crystal & case & theory & remark & result \\
\hline
am-Ga2O3 & Ga atom (bonded to 5 O; 3.30 Å from the defect) at an O vacancy holding two H (charge 0; as two H on metals; the missing O was bonded to 3 Ga; nearest metals Ga at 1.8 Å, Ga at 1.9 Å, Ga at 2.0 Å, Ga at 2.8 Å and Ga at 3.2 Å) & HSE06 on r²SCAN geometries & such values missed their lab check; a learned potential made the glass & C_Q(⁷¹Ga) -12.1 MHz \\
amorphous indium gallium zinc oxide with an atomic ratio of In:Ga:Zn = 4:1:1 & In atom (with a share of the trapped electrons; neighbours O at 2.06, 2.15 and 2.15 Å; nearest metal In at 2.74 Å; 4.9 Å from the defect) at interstitial H (charge -1; as a hydroxyl; nearest metals Zn at 2.5 Å, In at 2.5 Å, In at 2.7 Å, In at 2.8 Å and In at 3.0 Å) & LAK ΔSCF on r²SCAN geometries & not checked against measurements; a learned potential made the glass; metals trap two of the electrons, and in HSE06 such forms are almost never as stable as charge +1; includes a lasting rearrangement of the glass; without the cell's charged background, about 0.2 eV higher per unit of positive charge & core-electron binding energy shift ΔCEBE of In 3d from the In mean in the defect-free film -0.06 eV \\
a free-standing (101) film of 6 cation layers cut from tetragonal (P42/nmc) Hf0.5Zr0.5O2 & indexed on a 3.6 × 3.6 × 5.2 Å cell, Hf and Zr in alternate planes, with 2 H2O taken up on each face, doped with 1 Ti for Hf per 45 Å² cell, dopants in the outermost cation layer at the face with the higher vacuum level before doping & r²SCAN on r²SCAN+rVV10 geometries & not checked against measurements & E_sol (from rutile TiO2, releasing m-HfO2) -0.036 eV per Ti \\
amorphous indium gallium zinc oxide with an atomic ratio of In:Ga:Zn = 1:2:1 & nearest metal to an H on metal at an O vacancy holding one H (charge -1; with two electrons trapped on metals) & LAK ΔSCF on r²SCAN geometries & not checked against measurements; a learned potential made the glass; without the cell's charged background, about 0.2 eV higher per unit of positive charge; some sites may ionize in a larger cell; most sites are probably less stable than at charge +1 & avg. ΔBE(In 3d) (4 In sites, vs. mean In BE of the defect-free film) -0.02 eV; In 3d binding energy minus its mean value in the defect-free film (minimum over 4 In sites) -0.13 eV; ΔBE(In 3d) relative to the In mean in the defect-free film (max of 4 In sites) 0.11 eV \\
hydroxylated monoclinic HfO2(-111) with terminal and bridging OH densities of 2.3 and 2.3 nm⁻² respectively & band of the O-Si stretch of SiH bonded to Hf and two O (one mode per cell) at the reacting site after the step O-H* + SiH3(NSi2H6) → O-SiH3* + disilazane, simulation cell of 1.3 nm² & r²SCAN+rVV10 & the product may have lower forms & bond length averaged over the stretching bonds 1.707 Å; Cartesian interatomic force constant along the bond 14.8 eV/Å²; portion of the band attributable to the stated motion 56 % \\
amorphous InGaO_x (In/Ga = 1/2) & O atom (bonded to 2 In and 1 Ga; 3.79 Å from the defect) at an O vacancy holding one H (charge +1; as H on metal; the missing O was bonded to 3 Ga; nearest metals Ga at 1.6 Å, Ga at 2.8 Å, Ga at 2.9 Å, In at 3.1 Å and Ga at 3.5 Å) & LAK on r²SCAN geometries & such values missed their lab check; a learned potential made the glass & ¹⁷O quadrupolar coupling constant C_Q 5.26 MHz \\
the product complex of the gas-phase reaction Ru(EtCp)(dmpd) + SiH(NH2)3 → RuH(EtCp) + Si(NH2)3(CH(C(CH2)(CH3))2) & singlet; second reactant: a molecular model of a hydride on nitride; surface modeled: silicon nitride; dmpd: 2,4-dimethylpentadienyl & ωB97X-D3(BJ) & - & molar entropy at 298 K and 1 bar referenced to the isolated reactants -197.3 J/(mol K); net Hirshfeld charge on the first reactant moiety -0.04 e \\
amorphous InZnO_x (In/Zn = 1/2) & O atom (bonded to 2 In and 1 Zn; to 2 In and 2 Zn without the defect; 3.93 Å from the defect) at an O vacancy (charge 0; the missing O was bonded to 2 In and 1 Zn; nearest metals Zn at 1.6 Å, In at 1.7 Å, In at 1.8 Å, In at 3.3 Å and Zn at 3.6 Å) & HSE06 on r²SCAN geometries & such values missed their lab check; a learned potential made the glass & ¹⁷O quadrupolar coupling constant C_Q 4.34 MHz \\
thermal ALD growth of NiSi on Ni,Si-terminated NiSi (010) (b < a < c) with NiCl2 as the first reactant and SiH2I2 as the second & doses: 10 Pa for 2 s then 100 Pa for 10 s, with 5 s purges & a mean-field microkinetic model on r²SCAN+rVV10//rev-vdW-DF2 (worse than guessing on published processes) & this model missed its lab check; growth may be false or begin too cold, as the functionals may put it too far downhill; growth from the precursor alone may be false; some by-products' volatility is assumed; saturation is unsure, as dense layers rebuild the surface; a dose's limit may be the assumed depth at some temperatures; near this end, the cycles swing, perhaps falsely, and their mean is taken & minimum ALD-window substrate temperature (50–400 °C scanned) 250 °C; upper edge of the ALD window within the scanned range of 50 to 400 °C 250 °C \\
chlorinated α-Al2O3(0001), with 5.1 terminal Cl and 5.1 bridging OH per nm² & recoil ejection of Cl from the surface, T = 0 K, cell area A = 1.37 nm², outward recoil ⊥ surface, outermost Cl bound to 1 surface Al & r²SCAN molecular dynamics & not checked against measurements; from the kinematics of one elastic head-on hit from behind, so not a sputtering threshold & kinematic minimum of the He ion energy for producing the threshold recoil 17.3 eV; kinematic minimum of the Ne ion energy for producing the threshold recoil 6.84 eV; kinematic minimum of the Ar ion energy for producing the threshold recoil 6.34 eV; kinematic minimum of the Kr ion energy for producing the threshold recoil 7.56 eV; kinematic minimum of the Xe ion energy for producing the threshold recoil 9.44 eV; lowest primary electron energy able to impart the threshold recoil 93.6 keV \\
hydrogen interstitial near the heterointerface of an amorphous Al2O3 film on amorphous SiO2 & 0.7 Å deep in the amorphous SiO2 measured from interface #1, number of bonds: 1 to O for charge +1 e, 2 to Al for charge -1 e & HSE06 & one site in one model; a metastable level; its depth differs with its charge; this method missed its lab check; includes rebonding & vertical charge transition level above the VBM of amorphous Al2O3 (charge 0 → -1) 5.20 eV; relaxation energy after the vertical transition from charge 0 to -1 3.16 eV; configuration coordinate displacement ΔQ for the 0/-1 transition 11.8 amu^½ Å \\
an O vacancy near the interface of orthorhombic Hf0.5Zr0.5O2(100) on amorphous SiO2 & 1.8 Å into the orthorhombic Hf0.5Zr0.5O2 from interface 1, total charge +2, reaction: H in the O vacancy + H on a nearby anion → the vacancy + H2 & r2SCAN & one path at one site in one model; may include a change elsewhere in the stack; the reactants have a lower arrangement; only H's modes are counted; not checked against measurements & zero-point vibrational energy (ZPVE) correction to the forward barrier height, with H -0.109 eV; zero-point energy correction to the forward activation energy, with deuterium -0.077 eV; zero-point contribution to the barrier of the back reaction with hydrogen 0.024 eV; change in reverse barrier height due to zero-point energy, D case 0.017 eV; zero-point energy correction to the reaction energy, with hydrogen -0.133 eV; ΔE_ZPE (reaction, D) -0.094 eV \\